## amorphous SiO2 with a methylated surface, used as a model of SiOCH, having 2.8 Si-CH3 and 1.4 OH per square nanometer, reaction O-H* + Ru(EtCp)(dmpd) → O-Ru(EtCp)* + Hdmpd (Ru(EtCp)(dmpd) = (2,4-dimethylpentadienyl)(ethylcyclopentadienyl)ruthenium) at a full inhibitor layer of (dimethylamino)trimethylsilane (bound by SiMe3(NMe2) + H* → SiC3H9* + C2H7N; 0.7 per nm²), 1.45 nm² cell
ωB97M-V//r2SCAN+rVV10 results
remark: not checked against measurements; one patch of a glass that a learned potential made; the slab may have a lower form; the top may be a constrained point on the way into the layer
apparent barrier (transition state vs. separated reactants): 1.02 eV
transition-state destabilization by the inhibitor (positive if raised), inhibited minus uninhibited surface at their respective best sites: 0.59 eV

## hydroxylated alpha-Al2O3 (0001) surface with 15.3 bridging OH groups per square nanometre, reaction O-AlMe2* + O3 → O-AlMe(OOOMe)* (oxidant's insertion; following O-H* + AlMe3 → O-AlMe2* + CH4; the grafted Al is bonded to one O and one OH of the surface), 1.37 nm² cell
rev-vdW-DF2//r2SCAN+rVV10 results
remark: not checked against measurements; a barrierless path may exist; a lower path may exist; a spin crossing wasn't calculated; its electronic state is in doubt; one determinant describes ozone poorly
apparent activation energy (TS relative to the separated reactants): -1.01 eV
reverse barrier height E_b,rev: 2.24 eV

## clean (110) facet of Mo, reaction MoCl5 → MoCl5* (between the inhibitors) at a full inhibitor layer of butanethiol (bound by BuSH → C4H9S* + ½ H2; 5.9 per nm²), 1.54 nm² cell
rev-vdW-DF2//r2SCAN+rVV10 results
remark: not checked against measurements; the inhibitors move aside, over an unknown barrier; the top may be a constrained point on the way into the layer
apparent barrier (transition state vs. separated reactants): 1.67 eV

## H-terminated Si(100)-(2×1), one H per surface dimer atom, reaction Si-H* + Ru(tmm)(CO)3 → Si-Ru(CO)3(tmm·H)* (Ru(tmm)(CO)3 = tricarbonyl(trimethylenemethane)ruthenium) at a full inhibitor layer of butylphosphonic acid (bound by BuPO3H2 + H* → PC4H10O3* + H2; 5.1 per nm²), less one molecule per cell,, 1.18 nm² cell
r2SCAN+rVV10 results
remark: not checked against measurements; a surface atom is drawn up, over an unknown barrier; from a constrained structure, not a true saddle; other bonds change too
apparent barrier (transition state vs. separated reactants): 5.57 eV
activation barrier from the adsorbed state: 6.19 eV
transition-state destabilization by the inhibitor (positive if raised), inhibited minus uninhibited surface at their respective best sites: 4.38 eV

## a-Si3N4 slab terminated by NH2 (4.3 nm⁻²) and NH (4.3 nm⁻²), reaction N-H* + Hf(MeCp)2Me(OMe) → N-Hf(MeCp)2Me* + MeOH (Hf(MeCp)2Me(OMe) = methoxo(methyl)bis(methylcyclopentadienyl)hafnium) at a full inhibitor layer of butanal (bound by butanal → C4H8O*; 0.9 per nm²), 1.16 nm² cell
optB88-vdW//r2SCAN+rVV10 results
remark: not checked against measurements; its edge-sharing tetrahedra may be unusually reactive; one patch of a glass that a learned potential made; the slab has a lower form
apparent barrier (transition state vs. separated reactants): -0.11 eV
activation barrier from the adsorbed state: 1.29 eV
transition-state destabilization by the inhibitor (positive if raised), inhibited minus uninhibited surface at their respective best sites: 0.12 eV
ΔE_rxn (separated reactants → adsorbed products): -0.67 eV
reaction energy from the separated reactants to the separated products: -0.13 eV

## clean (0001) facet of Ru, reaction [C5H7O2]* + Ru(cymene)(chd) → [C5H7O2]Ru(cymene)* + chd (Ru(cymene)(chd) = (1,3-cyclohexadiene)(p-cymene)ruthenium) at a full inhibitor layer of acetylacetone (enol) (bound by Hacac → C5H7O2* + ½ H2; 2.5 per nm²), less one molecule per cell,, 1.57 nm² cell
r2SCAN+rVV10 results
remark: not checked against measurements; from a constrained structure, not a true saddle; the true top may be higher
apparent barrier (transition state vs. separated reactants): 0.21 eV
activation barrier from the adsorbed state: 1.26 eV

## hydroxylated m-ZrO2(-111) with 4.5 bridging OH/nm², reaction O-H* + Zr(NMe2)4 → O-Zr(NMe2)3* + HNMe2 (Zr(NMe2)4 = tetrakis(dimethylamido)zirconium) at a full inhibitor layer of bis(dimethylamino)dimethylsilane (bound by SiMe2(NMe2)2 + H* → SiC4H12N* + C2H7N; 2.3 per nm²), less one molecule per cell,, 1.33 nm² cell
r2SCAN+rVV10 results
remark: not checked against measurements
apparent barrier (transition state vs. separated reactants): -1.64 eV
activation barrier from the adsorbed state: 0.44 eV
transition-state destabilization by the inhibitor (positive if raised), inhibited minus uninhibited surface at their respective best sites: 0.94 eV
ΔE_rxn (separated reactants → adsorbed products): -2.25 eV
reaction energy from the separated reactants to the separated products: -2.54 eV

## hydrogenated amorphous SiCN with 39 atomic percent hydrogen (simulated as Si36N22C28H54), reaction Si-N + H2 → Si-H + H-N of one molecule with one Si-N bond, mean over 3 typical bonds
r2SCAN+rVV10 results
remark: barely checked against measurements; the glass is a bond-switching model; probably about 0.2 eV too low, to judge by coupled cluster on molecules; at some sites a higher saddle may lie on the way
E_TS (vs. free gas + empty glass): 2.37 eV
barrier height from the molecule's lowest-energy configuration adjacent to the bond: 2.44 eV

## clean (110) facet of W, reaction MoO2Cl2 → MoO2Cl2* (between the inhibitors) at a full inhibitor layer of pyridine (bound by pyridine → C5H4N* + ½ H2; 4.7 per nm²), 1.48 nm² cell
optB88-vdW//r2SCAN+rVV10 results
remark: not checked against measurements; the inhibitors move aside, over an unknown barrier; the top may be a constrained point on the way into the layer
apparent barrier (transition state vs. separated reactants): -0.33 eV

## bare Cu(111), reaction HfCp(NMe2)3 → C11H22HfN3* + H* (by C-H scission; HfCp(NMe2)3 = (cyclopentadienyl)tris(dimethylamido)hafnium) at a full inhibitor layer of benzenethiol (bound by PhSH → C6H5S* + ½ H2; 5.4 per nm²), 1.48 nm² cell
optB88-vdW//r2SCAN+rVV10 results
remark: not checked against measurements; a surface atom is drawn up, over an unknown barrier; from a constrained structure, not a true saddle; its electronic state is in doubt
apparent barrier (transition state vs. separated reactants): 2.55 eV
activation barrier from the adsorbed state: 3.45 eV
transition-state destabilization by the inhibitor (positive if raised), inhibited minus uninhibited surface at their respective best sites: 3.09 eV

## clean (0001) facet of Co, reaction Hf(NMe2)4 → C8H23HfN4* + H* (by C-H scission; Hf(NMe2)4 = tetrakis(dimethylamido)hafnium) at a full inhibitor layer of bis(dimethylamino)dimethylsilane (bound by SiMe2(NMe2)2 → SiC6H17N2* + ½ H2; 0.7 per nm²), 1.47 nm² cell
rev-vdW-DF2//r2SCAN+rVV10 results
remark: not checked against measurements
apparent barrier (transition state vs. separated reactants): -0.22 eV
activation barrier from the adsorbed state: 1.40 eV
ΔE_rxn (separated reactants → adsorbed products): -1.60 eV

## clean C54-TiSi2(001), reaction aniline → C6H6N* + H* (by C-H scission), 1.57 nm² cell
optB88-vdW//r2SCAN+rVV10 results
remark: r2SCAN+rVV10 missed its lab check on barriers; the slab has a lower form
apparent barrier (transition state vs. separated reactants): -0.29 eV